Calculated properties

HSE06 predicts that Ta replacing Zr (Ta_Zr) in Zr4Ru7Si6 (Im-3m) (substituted fraction x = 1/8) has a density of states within about 0.4 eV of the Fermi level of 0.392 states/eV per atom.
SevenNet-0 (machine-learned potential) gives Ta replacing Sb (Ta_Sb) in Sb2Se2Te (R-3m) (substituted fraction x = 1/14) (remark: doubtful: it includes the strain energy of another functional's geometry) a substitution energy of -1.1 eV.
HSE06 predicts that Au replacing Ag (Au_Ag) (site 1 of 2) in BaAgO2 (P4/mmm) (Au doping level: 25%) has a calculated widest gap near the Fermi level of 0.576 eV and a calculated gap between filled and empty levels of 0.576 eV.
WC gives Au replacing Co (Au_Co) (next to 9 Co and 3 Rh) in RuRh2Co2 (P3m1) (Au doping level: 25%) a density of states within about 0.4 eV of the Fermi level of 1.240 states/eV per atom, a spin polarisation near the Fermi level of -8.99 %, a net spin moment of the cell of 4.925 μB and a largest spin moment on one atom of 1.720 μB.
GGA-PBEsol gives Pd20ZnCd3 (I4/mmm) a density of states within about 0.4 eV of the Fermi level of 1.215 states/eV per atom and an energy of mixing from Pd5Zn and Pd5Cd in the P4/mmm structure of 9.806 meV/atom.
r²SCAN predicts that Zn substituting for Cu (next to 3 In and 6 Y) in YCuIn (P31m) (1 in 9) has a density of states within about 0.4 eV of the Fermi level of 0.478 states/eV per atom.
r2SCAN+rVV10 predicts that neutral Hf on the Zr site (Hf_Zr) (site 1 of 5) in HfZr12Zn3 (P4/mmm) (supercell size: 32 atoms, reference: pure elements) has a formation energy of 0.0 eV.
PET-MAD-S 1.6 (machine-learned potential) gives VGaO2 (R-3m) a shear modulus (Hill average) of 121.8 GPa, a Young's modulus (Hill average) of 298.2 GPa, an elastic constant C11 of 366.5 GPa, an elastic constant C12 of 186.6 GPa, an elastic constant C13 of -3.48 GPa and an elastic constant C33 of 530.7 GPa.
PET-OMat-S (machine-learned potential) gives a neutral Nb-on-Ta antisite in Ta2NbSb (P42/mmc) (32-atom cell, from the pure elements) a formation energy of -0.2 eV.
HSE03 predicts that a FeCo3Ge(110) slab (Cmcm) (d_slab = 7.6 Å) has a calculated band gap of 0.0 eV.
B3LYP predicts that Ag2HPS4 (P1) has a calculated widest gap near the Fermi level of 3.308 eV and a calculated gap between filled and empty levels of 3.308 eV.
vdW-DF2 predicts that a film, in (010) orientation, of Ag3MnF7 (with a thickness of about 11 Å, orientation given in the ordered crystal's own axes) has a net magnetic moment of 0.3 μB/atom.
r²SCAN predicts that a neutral Ni vacancy in NiCuSn2 (Pmma) (32-atom cell, from the pure elements) has a formation energy of 0.3 eV.
GGA-PBEsol gives a SrAu2Sn2(010) slab (P21/m) (d_slab = 6.9 Å) a work function of 3.9 eV.
HSE06 predicts that the (100) surface of LaBiO3 (Pnma) (6.5 Å film) has an ionization energy of 6.0 eV.
HSE06 gives an Y3Pd2Sn3(10-10) slab (P-62m) (d_slab = 19.6 Å) (remark: doubtful: it includes the strain energy of another functional's geometry) a surface energy of 1.3 J/m2.